At the r2SCAN level, an O atom (bonded to 4 Zn; 3.42 Å from the defect) at an O vacancy (charge +2; the missing O was bonded to 2 Ga and 1 Zn; nearest metals Ga at 2.1 Å, Zn at 2.2 Å, Ga at 2.6 Å, Zn at 3.0 Å and In at 3.2 Å) in InGaZnO₄ with an amorphous structure (remark: such values missed their lab check; a learned potential made the glass) shows a quadrupole coupling C_Q of ¹⁷O of 2.33 MHz and a field-gradient asymmetry η of 0.08.